Calculations on an In atom (bonded to 5 O; 3.71 Å from the defect) at an O vacancy (charge +2; the missing O was bonded to 1 In and 2 Ga; nearest metals Ga at 2.1 Å, Ga at 2.2 Å, In at 2.3 Å, Ga at 3.2 Å and In at 3.5 Å) in indium gallium oxide (amorphous, 2 In per 1 Ga) with HSE06 on r2SCAN geometries (remark: such values missed their lab check, which had only other elements; a learned potential made the glass) yield a ¹¹⁵In NQCC (C_Q) of -190 MHz.
With r2SCAN, we obtain for an In atom (bonded to 6 O; 2.46 Å from the defect) at interstitial H (charge -1; as a hydroxyl; nearest metals In at 2.3 Å, In at 2.5 Å, Zn at 2.5 Å, Zn at 2.6 Å and Zn at 2.7 Å) in amorphous InGaZnO_x (In/Ga/Zn molar ratio 2/1/3) (remark: such values missed their lab check, which had only other elements; a learned potential made the glass; metals trap two of the electrons, and in HSE06 such forms are almost never as stable as charge +1) a ¹¹⁵In NQCC (C_Q) of -218 MHz and an electric-field-gradient (EFG) asymmetry η of 0.72.
Calculations on an In atom (bonded to 5 O; 3.43 Å from the defect) at two interstitial H from a split H2 (charge 0; as one H on metal and a hydroxyl; the metals nearest to either H are In at 1.9 Å, In at 2.4 Å, Ga at 2.4 Å, In at 2.5 Å and In at 2.9 Å) in indium gallium oxide (amorphous, 3 In per 1 Ga) with LAK on r2SCAN geometries (remark: such values missed their lab check, which had only other elements; a learned potential made the glass; the sign means little, as η is near 1) yield a ¹¹⁵In NQCC (C_Q) of 126 MHz.
With LAK on r2SCAN geometries, we obtain for an In atom (bonded to 6 O; 3.36 Å from the defect) at interstitial H (charge -1; as H on metal; nearest metals In at 1.8 Å, Ga at 1.9 Å, Ga at 2.6 Å, In at 2.7 Å and Ga at 3.2 Å) in amorphous In-Ga oxide (In:Ga = 1:2) (remark: such values missed their lab check, which had only other elements; a learned potential made the glass; usually not the lowest form at this charge) a ¹¹⁵In NQCC (C_Q) of -235 MHz.
With HSE06 on r2SCAN geometries, we obtain for an In atom (with a share of the trapped electrons; neighbours O at 2.23, 2.25, 2.28, 2.28 and 2.39 Å; nearest metal Ga at 2.65 Å; 2.62 Å from the defect) at interstitial H (charge -1; as a hydroxyl; nearest metals Ga at 2.4 Å, In at 2.5 Å, In at 2.6 Å, Ga at 2.9 Å and In at 3.1 Å) in amorphous InGaZnO_x (In/Ga/Zn molar ratio 3/1/1) (remark: such values missed their lab check, which had only other elements; a learned potential made the glass; it may ionize in a larger cell; metals trap two of the electrons, and in HSE06 such forms are almost never as stable as charge +1; includes a lasting rearrangement of the glass) a ¹¹⁵In NQCC (C_Q) of -240 MHz and an electric-field-gradient (EFG) asymmetry η of 0.49.
Calculations on an In atom (bonded to 5 O; 2.53 Å from the defect) at an O vacancy with one H 3.8 Å away (charge -1; as H on metal; the missing O was bonded to 3 In and 1 Zn; the metals nearest to the vacant site are Zn at 1.8 Å, In at 1.8 Å, In at 2.2 Å, Zn at 2.9 Å and In at 3.2 Å) in indium zinc oxide (amorphous, 2 In per 1 Zn) with r2SCAN (remark: such values missed their lab check, which had only other elements; a learned potential made the glass; it may ionize in a larger cell; metals trap two of the electrons, and in HSE06 such forms are almost never as stable as charge +1; the sign means little, as η is near 1) yield a ¹¹⁵In NQCC (C_Q) of 69 MHz and an electric-field-gradient (EFG) asymmetry η of 0.94.
With LAK on r2SCAN geometries, we obtain for an In atom (bonded to 6 O; 3.33 Å from the defect) at an O vacancy holding two H (charge 0; as two H on metals; the missing O was bonded to 3 In and 1 Zn; nearest metals Zn at 1.9 Å, In at 2.1 Å, In at 2.2 Å, In at 2.8 Å and In at 3.0 Å) in indium zinc oxide (amorphous, 1 In per 1 Zn) (remark: such values missed their lab check, which had only other elements; a learned potential made the glass) a ¹¹⁵In NQCC (C_Q) of 234 MHz.
With r2SCAN with semicore states, we obtain for an In atom (bonded to 6 O at 2.05 to 2.57 Å) in amorphous In-Ga-Zn oxide (In:Ga:Zn = 4:1:1) (defect-free, quenched sample 5) (remark: such values missed their lab check, which had only other elements; a learned potential made the glass; the sign means little, as η is near 1) a ¹¹⁵In NQCC (C_Q) of -229 MHz.
Calculations on an In atom (bonded to 6 O; 3.67 Å from the defect) at an O vacancy holding one H (charge +1; as H on metal; the missing O was bonded to 2 Ga and 1 Zn; nearest metals Ga at 1.8 Å, Ga at 1.9 Å, Zn at 2.2 Å, Ga at 2.9 Å and Zn at 3.4 Å) in amorphous In-Ga-Zn oxide (In:Ga:Zn = 1:3:2) with r2SCAN (remark: such values missed their lab check, which had only other elements; a learned potential made the glass) yield a ¹¹⁵In NQCC (C_Q) of 128 MHz and an electric-field-gradient (EFG) asymmetry η of 0.56.
With HSE06 on r2SCAN geometries, we obtain for an In atom (with a share of the trapped electrons; neighbours O at 2.18, 2.19, 2.20 and 2.30 Å; nearest metal In at 3.03 Å; 1.41 Å from the defect) at an O vacancy with one H 3.4 Å away (charge -1; as H on metal; the missing O was bonded to 1 In, 1 Ga and 2 Zn; the metals nearest to the vacant site are In at 1.4 Å, In at 2.1 Å, In at 2.1 Å, Zn at 3.0 Å and Ga at 3.4 Å) in amorphous In-Ga-Zn oxide (In:Ga:Zn = 4:2:3) (remark: such values missed their lab check, which had only other elements; a learned potential made the glass; metals trap two of the electrons, and in HSE06 such forms are almost never as stable as charge +1; the sign means little, as η is near 1) a ¹¹⁵In NQCC (C_Q) of -131 MHz and an electric-field-gradient (EFG) asymmetry η of 0.88.
With LAK on r2SCAN geometries, we obtain for an In atom (bonded to 4 O; to 5 O without the defect; 2.79 Å from the defect) at an O vacancy holding two H (charge 0; as two H on metals; the missing O was bonded to 3 In and 1 Ga; nearest metals Ga at 1.9 Å, In at 2.3 Å, In at 2.4 Å, In at 2.8 Å and Zn at 3.3 Å) in low-density a-InGaZnO4 model with ρ = 5.53 g·cm⁻³ (remark: such values missed their lab check, which had only other elements; a learned potential made the glass; includes a lasting rearrangement of the glass) a ¹¹⁵In NQCC (C_Q) of -215 MHz.
Calculations on an In atom (bonded to 6 O at 2.13 to 2.37 Å) in amorphous InGaZnO_x (In/Ga/Zn molar ratio 2/3/1) (defect-free, melt-quenched sample 8) with LAK on r2SCAN geometries (remark: such values missed their lab check, which had only other elements; a learned potential made the glass) yield a ¹¹⁵In NQCC (C_Q) of 165 MHz.
With HSE06 on r2SCAN geometries, we obtain for an In atom (bonded to 6 O; 3.49 Å from the defect) at an O vacancy holding two H (charge +2; as one H on metal and a hydroxyl; the missing O was bonded to 2 In and 1 Ga; nearest metals Ga at 1.8 Å, In at 2.0 Å, In at 2.3 Å, In at 3.2 Å and In at 3.5 Å) in amorphous In-Ga-Zn oxide (In:Ga:Zn = 10:1:1) (remark: such values missed their lab check, which had only other elements; a learned potential made the glass; the sign means little, as η is near 1) a ¹¹⁵In NQCC (C_Q) of -204 MHz.
With r2SCAN with semicore states, we obtain for an In atom (bonded to 5 O at 2.04 to 2.18 Å) in amorphous InGaZnO_x (In/Ga/Zn molar ratio 1/4/1) (defect-free, melt-quenched sample 7) (remark: such values missed their lab check, which had only other elements; a learned potential made the glass) a ¹¹⁵In NQCC (C_Q) of 100 MHz.
With r2SCAN, we obtain for an In atom (bonded to 5 O; 3.52 Å from the defect) at interstitial H (charge +1; as a hydroxyl; nearest metals In at 2.5 Å, In at 2.5 Å, In at 2.6 Å, In at 3.1 Å and Ga at 3.3 Å) in amorphous InGaZnO_x (In/Ga/Zn molar ratio 3/2/1) (remark: such values missed their lab check, which had only other elements; a learned potential made the glass) a ¹¹⁵In NQCC (C_Q) of -289 MHz and an electric-field-gradient (EFG) asymmetry η of 0.82.
Calculations on an In atom (with a share of the trapped electrons; neighbours O at 2.17, 2.26, 2.27 and 2.43 Å; nearest metal Zn at 2.80 Å; 1.64 Å from the defect) at an O vacancy (charge 0; the missing O was bonded to 1 In and 2 Zn; nearest metals Zn at 1.6 Å, In at 1.6 Å, Zn at 1.9 Å, Ga at 3.4 Å and Ga at 3.6 Å) in amorphous InGaZnO_x (In/Ga/Zn molar ratio 1/2/1) with r2SCAN (remark: such values missed their lab check, which had only other elements; a learned potential made the glass) yield a ¹¹⁵In NQCC (C_Q) of -261 MHz and an electric-field-gradient (EFG) asymmetry η of 0.84.
With r2SCAN, we obtain for an In atom (bonded to 6 O; 3.15 Å from the defect) at interstitial H (charge -1; as H on metal; nearest metals Zn at 1.6 Å, In at 2.6 Å, Zn at 2.7 Å, Ga at 3.1 Å and Zn at 3.1 Å) in amorphous In-Ga-Zn oxide (In:Ga:Zn = 5:1:6) (remark: such values missed their lab check, which had only other elements; a learned potential made the glass; usually not the lowest form at this charge; includes a lasting rearrangement of the glass) a ¹¹⁵In NQCC (C_Q) of -173 MHz and an electric-field-gradient (EFG) asymmetry η of 0.66.
Calculations on an In atom (bonded to 6 O at 2.08 to 2.43 Å) in amorphous InGaZnO_x (In/Ga/Zn molar ratio 2/1/2) (defect-free, melt-quenched sample 7) with r2SCAN with semicore states (remark: such values missed their lab check, which had only other elements; a learned potential made the glass) yield a ¹¹⁵In NQCC (C_Q) of -245 MHz.
With r2SCAN, we obtain for an In atom (bonded to 5 O; 3.93 Å from the defect) at interstitial H (charge +1; as a hydroxyl; nearest metals Zn at 2.4 Å, In at 2.7 Å, In at 2.8 Å, In at 3.0 Å and In at 3.5 Å) in indium zinc oxide (amorphous, 5 In per 1 Zn) (remark: such values missed their lab check, which had only other elements; a learned potential made the glass) a ¹¹⁵In NQCC (C_Q) of 250 MHz and an electric-field-gradient (EFG) asymmetry η of 0.75.
With r2SCAN with semicore states, we obtain for an In atom (bonded to 5 O at 2.05 to 2.26 Å) in amorphous InGaZnO_x (In/Ga/Zn molar ratio 1/1/4) (defect-free, melt-quenched sample 5) (remark: such values missed their lab check, which had only other elements; a learned potential made the glass; the sign means little, as η is near 1) a ¹¹⁵In NQCC (C_Q) of -155 MHz.
Calculations on an In atom (bonded to 5 O; to 6 O without the defect; 2.64 Å from the defect) at an O vacancy (charge +2; the missing O was bonded to 3 In; nearest metals In at 2.2 Å, In at 2.4 Å, In at 2.6 Å, In at 3.0 Å and In at 3.4 Å) in In2O3 with an amorphous structure with r2SCAN (remark: such values missed their lab check, which had only other elements; a learned potential made the glass; the sign means little, as η is near 1) yield a ¹¹⁵In NQCC (C_Q) of -141 MHz and an electric-field-gradient (EFG) asymmetry η of 0.93.